Relaxed structures from a DFT study of interstitial Au at the 30° Shockley partial in Si (Fd-3m)

They can include metastable forms and reference structures, such as a clean host or a free molecule. Learned potentials proposed many of the starting structures, and made any amorphous part.

The defect in the perfect supercell (AuSi576, charge -1), relaxed in r2SCAN:
577
Lattice="20.0042 -18.8602 0 20.0042 18.8602 0 0 0 15.3993" pbc="T T T"
Si 20.001 -18.857 0.001
Si 20.004 -16.498 0
Si 22.225 -15.715 0.001
Si 22.227 -13.357 0.001
Si 15.561 -13.346 0.001
Si 17.784 -12.565 0
Si 24.449 -12.574 0.001
Si 11.113 -10.209 0
Si 17.785 -10.209 0
Si 24.447 -10.214 0.004
Si 13.336 -9.425 0
Si 20.008 -9.427 0
Si 26.666 -9.431 0.001
Si 13.336 -7.069 0
Si 20.009 -7.071 -0.001
Si 26.677 -7.068 0.003
Si 8.888 -6.284 0
Si 15.56 -6.286 0
Si 22.232 -6.285 -0.001
Si 8.889 -3.927 0
Si 15.561 -3.93 0
Si 22.233 -3.927 0
Si 4.439 -3.143 -0.001
Si 11.112 -3.144 0
Si 17.785 -3.146 0
Si 24.456 -3.141 -0.001
Si 31.105 -3.034 0.022
Si 4.44 -0.787 0
Si 11.113 -0.788 0
Si 17.785 -0.79 0
Si 24.454 -0.783 0
Si 31.095 -0.706 0.036
Si 6.663 -0.004 0.001
Si 13.337 -0.005 0
Si 20.007 -0.001 0
Si 26.676 0.005 -0.001
Si 33.34 0.025 0.001
Si 6.663 2.351 0
Si 13.337 2.351 0.001
Si 20.005 2.357 0
Si 26.673 2.364 0
Si 33.342 2.377 0.003
Si 8.886 3.133 0.001
Si 15.562 3.13 0.003
Si 22.227 3.145 0
Si 28.891 3.161 0.001
Si 35.566 3.16 0.001
Si 8.884 5.487 -0.001
Si 15.562 5.483 0.007
Si 22.226 5.503 0
Si 28.891 5.515 0
Si 11.109 6.261 0.01
Si 17.78 6.282 0.003
Si 24.448 6.291 0
Si 31.116 6.295 0
Si 11.111 8.612 0.008
Si 17.779 8.64 0.004
Si 24.447 8.648 0
Si 20 9.43 0.001
Si 26.669 9.437 0
Si 13.359 11.752 0.038
Si 19.998 11.788 -0.001
Si 26.669 11.793 0
Si 22.22 12.574 0
Si 22.22 14.932 -0.001
Si 13.368 9.376 0.055
Si 18.891 -15.713 1.925
Si 18.892 -13.356 1.925
Si 25.561 -13.36 1.925
Si 14.447 -12.563 1.926
Si 21.115 -12.572 1.926
Si 14.448 -10.208 1.926
Si 21.114 -10.214 1.927
Si 27.783 -10.219 1.923
Si 10.001 -9.424 1.924
Si 16.672 -9.426 1.925
Si 23.335 -9.429 1.927
Si 10.001 -7.068 1.924
Si 16.673 -7.07 1.925
Si 23.338 -7.071 1.927
Si 30.01 -7.081 1.92
Si 12.224 -6.284 1.924
Si 18.896 -6.288 1.924
Si 25.56 -6.286 1.924
Si 32.229 -6.289 1.916
Si 5.552 -3.926 1.924
Si 12.225 -3.928 1.925
Si 18.898 -3.932 1.924
Si 25.569 -3.926 1.924
Si 32.221 -3.921 1.904
Si 7.776 -3.143 1.925
Si 14.449 -3.145 1.925
Si 21.12 -3.144 1.924
Si 27.794 -3.14 1.916
Si 34.446 -3.141 1.918
Si 1.109 -0.784 1.925
Si 7.777 -0.787 1.925
Si 14.449 -0.79 1.925
Si 21.119 -0.786 1.924
Si 27.785 -0.777 1.926
Si 34.448 -0.78 1.921
Si 3.331 0.001 1.925
Si 10.001 -0.004 1.926
Si 16.674 -0.008 1.926
Si 23.341 0.001 1.924
Si 36.67 0.005 1.923
Si 29.991 0.058 1.95
Si 16.674 2.347 1.928
Si 3.333 2.359 1.925
Si 10.002 2.352 1.926
Si 23.34 2.359 1.925
Si 29.994 2.402 1.941
Si 36.673 2.363 1.924
Si 5.555 3.143 1.925
Si 12.227 3.131 1.929
Si 18.894 3.14 1.926
Si 25.561 3.148 1.925
Si 32.227 3.16 1.928
Si 12.231 5.484 1.932
Si 18.893 5.498 1.927
Si 25.56 5.506 1.925
Si 32.228 5.515 1.927
Si 14.463 6.243 1.948
Si 7.779 6.284 1.924
Si 21.114 6.288 1.925
Si 27.78 6.298 1.925
Si 21.114 8.646 1.926
Si 27.781 8.654 1.924
Si 10.003 9.417 1.926
Si 16.677 9.427 1.933
Si 23.336 9.433 1.925
Si 16.669 11.791 1.921
Si 23.334 11.791 1.924
Si 18.892 12.574 1.928
Si 25.556 12.579 1.924
Si 18.886 14.934 1.921
Si 21.109 15.719 1.924
Si 14.479 8.585 1.974
Si 20.001 -18.858 3.849
Si 20.003 -16.5 3.85
Si 22.225 -15.715 3.85
Si 15.557 -13.355 3.85
Si 22.227 -13.358 3.85
Si 17.78 -12.57 3.85
Si 24.45 -12.572 3.85
Si 24.451 -10.214 3.85
Si 13.335 -9.424 3.85
Si 26.674 -9.43 3.849
Si 13.336 -7.069 3.85
Si 26.676 -7.071 3.847
Si 8.889 -6.283 3.849
Si 15.559 -6.286 3.849
Si 28.901 -6.287 3.845
Si 8.889 -3.927 3.85
Si 15.561 -3.931 3.849
Si 22.232 -3.928 3.85
Si 28.9 -3.927 3.845
Si 35.557 -3.927 3.845
Si 17.786 -3.15 3.849
Si 4.441 -3.14 3.85
Si 11.113 -3.144 3.85
Si 24.455 -3.142 3.849
Si 31.123 -3.139 3.84
Si 4.444 -0.783 3.85
Si 17.787 -0.796 3.848
Si 31.114 -0.776 3.847
Si 37.782 -0.783 3.848
Si 20.007 -0.002 3.849
Si 33.338 0.006 3.848
Si 6.668 2.358 3.85
Si 20.007 2.355 3.85
Si 33.338 2.364 3.849
Si 22.228 3.145 3.849
Si 35.561 3.148 3.849
Si 8.893 5.5 3.849
Si 22.227 5.502 3.849
Si 24.448 6.292 3.849
Si 24.449 8.649 3.849
Si 26.669 9.441 3.847
Si 13.331 11.791 3.843
Si 26.669 11.796 3.848
Si 15.555 12.574 3.845
Si 22.223 14.934 3.849
Si 17.776 15.718 3.848
Si 11.112 -10.207 3.85
Si 17.78 -10.213 3.85
Si 20.003 -9.429 3.851
Si 20.005 -7.072 3.851
Si 22.227 -6.286 3.851
Si 11.114 -0.788 3.85
Si 24.451 -0.783 3.851
Si 6.667 0.001 3.85
Si 13.338 -0.008 3.852
Si 26.673 0.005 3.85
Si 13.34 2.347 3.853
Si 26.671 2.364 3.851
Si 8.891 3.142 3.85
Si 15.568 3.12 3.861
Si 28.886 3.173 3.862
Si 15.57 5.471 3.866
Si 28.888 5.524 3.857
Si 11.118 6.282 3.851
Si 17.784 6.284 3.853
Si 31.115 6.298 3.851
Si 11.119 8.64 3.85
Si 17.788 8.644 3.854
Si 13.341 9.427 3.854
Si 20.009 9.431 3.854
Si 20.005 11.79 3.851
Si 22.226 12.576 3.851
Si 18.891 -15.714 5.774
Si 18.892 -13.357 5.774
Si 25.563 -13.358 5.774
Si 14.446 -12.568 5.774
Si 21.115 -12.572 5.774
Si 14.446 -10.212 5.774
Si 21.116 -10.215 5.774
Si 27.787 -10.214 5.774
Si 10 -9.421 5.775
Si 16.668 -9.428 5.774
Si 23.339 -9.429 5.774
Si 10 -7.066 5.775
Si 16.67 -7.071 5.774
Si 23.342 -7.071 5.774
Si 30.01 -7.071 5.774
Si 12.224 -6.284 5.775
Si 18.893 -6.288 5.774
Si 25.566 -6.286 5.774
Si 32.233 -6.286 5.772
Si 5.554 -3.925 5.774
Si 12.225 -3.929 5.775
Si 18.897 -3.932 5.775
Si 25.567 -3.928 5.774
Si 32.225 -3.924 5.773
Si 7.777 -3.141 5.775
Si 14.449 -3.148 5.775
Si 21.12 -3.144 5.775
Si 27.791 -3.143 5.774
Si 34.449 -3.141 5.773
Si 1.108 -0.784 5.774
Si 7.779 -0.784 5.775
Si 14.451 -0.794 5.775
Si 21.117 -0.787 5.775
Si 27.786 -0.783 5.774
Si 34.447 -0.782 5.774
Si 3.331 0.002 5.774
Si 10.002 -0.001 5.775
Si 16.678 -0.02 5.775
Si 23.338 0.002 5.774
Si 30.007 0.008 5.773
Si 36.671 0.003 5.774
Si 16.682 2.331 5.775
Si 3.333 2.36 5.774
Si 10.003 2.356 5.775
Si 23.337 2.36 5.775
Si 30.003 2.368 5.774
Si 36.672 2.361 5.774
Si 5.556 3.145 5.775
Si 12.228 3.138 5.775
Si 18.896 3.139 5.775
Si 25.558 3.15 5.774
Si 32.227 3.151 5.774
Si 12.227 5.495 5.775
Si 18.897 5.498 5.776
Si 25.558 5.508 5.775
Si 32.227 5.508 5.774
Si 7.782 6.287 5.775
Si 14.451 6.281 5.776
Si 21.118 6.287 5.775
Si 27.774 6.312 5.774
Si 14.445 8.643 5.777
Si 21.122 8.645 5.775
Si 27.778 8.664 5.774
Si 10.008 9.429 5.774
Si 16.669 9.43 5.775
Si 23.342 9.434 5.775
Si 16.665 11.79 5.774
Si 23.339 11.792 5.775
Si 18.889 12.575 5.774
Si 25.56 12.579 5.775
Si 18.888 14.933 5.774
Si 21.111 15.719 5.774
Si 20.001 -18.858 7.699
Si 20.003 -16.5 7.699
Si 22.225 -15.715 7.699
Si 15.557 -13.354 7.699
Si 22.227 -13.357 7.699
Si 17.78 -12.57 7.699
Si 24.45 -12.572 7.699
Si 11.112 -10.207 7.699
Si 17.781 -10.213 7.698
Si 24.451 -10.214 7.699
Si 13.335 -9.424 7.699
Si 20.003 -9.429 7.698
Si 26.674 -9.43 7.7
Si 13.336 -7.068 7.7
Si 20.005 -7.072 7.698
Si 26.676 -7.071 7.701
Si 8.889 -6.283 7.7
Si 15.56 -6.286 7.7
Si 22.227 -6.286 7.697
Si 28.901 -6.287 7.703
Si 8.889 -3.927 7.7
Si 15.561 -3.931 7.7
Si 22.232 -3.928 7.699
Si 28.901 -3.926 7.703
Si 35.557 -3.926 7.702
Si 4.441 -3.14 7.7
Si 11.113 -3.144 7.699
Si 17.786 -3.15 7.701
Si 24.456 -3.142 7.7
Si 31.123 -3.139 7.707
Si 4.444 -0.783 7.699
Si 11.114 -0.788 7.699
Si 17.787 -0.796 7.702
Si 24.451 -0.783 7.698
Si 31.114 -0.775 7.699
Si 37.782 -0.783 7.7
Si 6.667 0.001 7.699
Si 13.338 -0.008 7.698
Si 20.007 -0.002 7.7
Si 26.672 0.005 7.697
Si 33.338 0.006 7.7
Si 13.34 2.347 7.697
Si 6.668 2.358 7.699
Si 20.007 2.355 7.701
Si 26.671 2.365 7.697
Si 33.338 2.365 7.699
Si 8.891 3.143 7.7
Si 15.567 3.12 7.69
Si 22.228 3.145 7.701
Si 35.561 3.149 7.699
Si 28.885 3.174 7.686
Si 8.893 5.5 7.7
Si 15.569 5.471 7.686
Si 22.227 5.502 7.701
Si 28.888 5.525 7.692
Si 11.117 6.282 7.7
Si 17.783 6.284 7.698
Si 24.448 6.292 7.7
Si 31.115 6.298 7.697
Si 11.118 8.64 7.699
Si 17.787 8.644 7.697
Si 24.449 8.649 7.701
Si 13.341 9.428 7.699
Si 20.008 9.431 7.696
Si 26.669 9.441 7.702
Si 13.331 11.792 7.701
Si 20.005 11.79 7.697
Si 26.669 11.796 7.701
Si 15.555 12.575 7.701
Si 22.226 12.576 7.698
Si 22.223 14.934 7.7
Si 17.776 15.719 7.7
Si 18.891 -15.713 9.624
Si 18.892 -13.356 9.623
Si 25.561 -13.36 9.624
Si 14.448 -12.563 9.623
Si 21.115 -12.571 9.623
Si 14.448 -10.208 9.623
Si 21.114 -10.214 9.622
Si 27.782 -10.219 9.626
Si 10.001 -9.424 9.625
Si 16.672 -9.426 9.624
Si 23.335 -9.429 9.622
Si 10.001 -7.068 9.625
Si 16.673 -7.07 9.624
Si 23.338 -7.07 9.621
Si 30.01 -7.081 9.627
Si 12.224 -6.284 9.625
Si 18.897 -6.287 9.625
Si 25.559 -6.285 9.623
Si 32.229 -6.288 9.627
Si 5.552 -3.926 9.625
Si 12.225 -3.928 9.624
Si 18.898 -3.932 9.626
Si 25.569 -3.925 9.624
Si 32.222 -3.919 9.643
Si 7.776 -3.143 9.624
Si 14.449 -3.145 9.625
Si 21.121 -3.143 9.625
Si 27.794 -3.139 9.631
Si 34.447 -3.14 9.629
Si 1.109 -0.784 9.624
Si 7.777 -0.787 9.624
Si 14.449 -0.789 9.625
Si 21.12 -0.786 9.625
Si 27.786 -0.776 9.621
Si 34.448 -0.779 9.626
Si 3.332 0.001 9.624
Si 10.001 -0.004 9.624
Si 16.674 -0.008 9.624
Si 23.342 0.001 9.624
Si 36.671 0.005 9.625
Si 29.991 0.061 9.596
Si 16.674 2.347 9.623
Si 3.333 2.359 9.624
Si 10.001 2.352 9.624
Si 23.34 2.359 9.625
Si 29.995 2.404 9.606
Si 36.673 2.363 9.624
Si 5.555 3.142 9.624
Si 12.227 3.131 9.621
Si 18.894 3.141 9.624
Si 25.561 3.149 9.624
Si 32.227 3.161 9.62
Si 12.23 5.485 9.619
Si 18.893 5.498 9.624
Si 25.56 5.506 9.624
Si 32.228 5.515 9.622
Si 14.462 6.244 9.604
Si 7.779 6.284 9.625
Si 21.114 6.288 9.625
Si 27.78 6.298 9.623
Si 14.476 8.587 9.581
Si 21.114 8.646 9.624
Si 27.781 8.654 9.625
Si 10.002 9.417 9.623
Si 16.675 9.428 9.618
Si 23.335 9.433 9.625
Si 16.669 11.791 9.626
Si 23.334 11.791 9.625
Si 18.891 12.574 9.62
Si 25.556 12.579 9.626
Si 18.886 14.934 9.627
Si 21.109 15.719 9.624
Si 20.001 -18.857 11.548
Si 20.004 -16.498 11.548
Si 22.225 -15.715 11.548
Si 22.227 -13.357 11.548
Si 15.561 -13.346 11.547
Si 17.784 -12.565 11.549
Si 24.449 -12.574 11.548
Si 11.113 -10.209 11.549
Si 17.784 -10.209 11.549
Si 24.447 -10.214 11.544
Si 13.336 -9.425 11.549
Si 20.008 -9.427 11.549
Si 26.666 -9.431 11.548
Si 13.337 -7.069 11.549
Si 20.009 -7.07 11.549
Si 26.676 -7.067 11.544
Si 8.888 -6.283 11.55
Si 15.56 -6.286 11.549
Si 22.232 -6.285 11.549
Si 28.899 -6.288 11.548
Si 8.889 -3.927 11.549
Si 15.561 -3.929 11.55
Si 22.233 -3.927 11.549
Si 4.439 -3.143 11.549
Si 11.112 -3.144 11.549
Si 17.785 -3.146 11.549
Si 24.457 -3.141 11.55
Si 31.105 -3.032 11.524
Si 4.44 -0.787 11.549
Si 11.113 -0.788 11.549
Si 17.785 -0.79 11.55
Si 24.454 -0.783 11.549
Si 31.095 -0.704 11.509
Si 6.663 -0.005 11.549
Si 13.337 -0.004 11.549
Si 20.007 -0.001 11.55
Si 26.676 0.006 11.549
Si 33.34 0.026 11.546
Si 6.662 2.35 11.549
Si 13.337 2.351 11.55
Si 20.006 2.357 11.55
Si 26.673 2.364 11.549
Si 33.342 2.378 11.545
Si 8.886 3.133 11.549
Si 15.562 3.131 11.548
Si 22.228 3.145 11.549
Si 28.891 3.162 11.547
Si 35.566 3.16 11.547
Si 15.562 5.484 11.544
Si 22.226 5.503 11.55
Si 28.891 5.516 11.549
Si 11.108 6.26 11.54
Si 17.78 6.282 11.548
Si 24.448 6.291 11.549
Si 31.116 6.296 11.549
Si 11.108 8.611 11.54
Si 17.779 8.64 11.546
Si 24.447 8.648 11.55
Si 13.364 9.377 11.503
Si 20 9.43 11.549
Si 26.669 9.437 11.549
Si 13.358 11.755 11.507
Si 19.997 11.788 11.549
Si 26.669 11.793 11.55
Si 22.22 12.574 11.55
Si 22.22 14.931 11.55
Si 28.918 -3.92 11.553
Si 35.546 -3.921 11.563
Si 37.784 -0.778 11.55
Si 8.883 5.486 11.55
Si 15.554 12.571 11.55
Si 17.767 15.719 11.55
Si 18.908 -15.691 13.474
Si 25.543 -13.385 13.474
Si 18.903 -13.34 13.474
Si 14.448 -12.565 13.474
Si 21.124 -12.562 13.474
Si 27.73 -10.27 13.474
Si 14.448 -10.21 13.474
Si 21.123 -10.207 13.474
Si 10 -9.424 13.474
Si 16.672 -9.426 13.474
Si 23.345 -9.425 13.474
Si 10.001 -7.068 13.474
Si 16.673 -7.07 13.474
Si 23.347 -7.068 13.474
Si 29.959 -7.105 13.472
Si 12.224 -6.284 13.474
Si 18.896 -6.286 13.474
Si 25.57 -6.284 13.473
Au 32.22 -5.884 13.46
Si 5.552 -3.927 13.474
Si 12.225 -3.928 13.474
Si 18.898 -3.93 13.474
Si 25.571 -3.925 13.474
Si 32.228 -3.589 13.473
Si 7.776 -3.143 13.474
Si 14.449 -3.145 13.474
Si 21.12 -3.143 13.474
Si 27.794 -3.139 13.473
Si 34.477 -3.035 13.473
Si 1.102 -0.79 13.474
Si 7.777 -0.787 13.474
Si 14.449 -0.789 13.474
Si 21.119 -0.785 13.474
Si 27.789 -0.779 13.473
Si 34.493 -0.706 13.473
Si 3.324 -0.007 13.474
Si 10 -0.003 13.475
Si 16.673 -0.006 13.475
Si 23.342 0.002 13.474
Si 30.005 0.027 13.473
Si 36.703 0.057 13.473
Si 3.323 2.347 13.474
Si 16.673 2.349 13.475
Si 10.001 2.353 13.475
Si 23.339 2.36 13.474
Si 30.001 2.378 13.474
Si 36.694 2.4 13.474
Si 5.542 3.125 13.474
Si 12.225 3.137 13.475
Si 18.894 3.141 13.475
Si 25.561 3.149 13.474
Si 32.228 3.155 13.474
Si 12.224 5.492 13.475
Si 18.891 5.499 13.475
Si 25.559 5.506 13.474
Si 32.228 5.511 13.474
Si 7.753 6.247 13.474
Si 14.458 6.259 13.476
Si 21.113 6.288 13.475
Si 27.78 6.299 13.474
Si 14.455 8.61 13.477
Si 21.112 8.646 13.475
Si 27.781 8.654 13.474
Si 9.948 9.378 13.474
Si 16.669 9.416 13.475
Si 23.334 9.432 13.474
Si 12.228 10.656 13.478
Si 16.662 11.777 13.473
Si 23.334 11.79 13.474
Si 18.882 12.571 13.474
Si 25.556 12.577 13.474
Si 18.88 14.931 13.474
Si 21.104 15.714 13.474
Si 28.9 -6.288 15.397
Si 28.917 -3.92 15.394
Si 35.545 -3.922 15.383
Si 37.783 -0.779 15.397
Si 15.555 12.571 15.396
Si 17.766 15.719 15.397
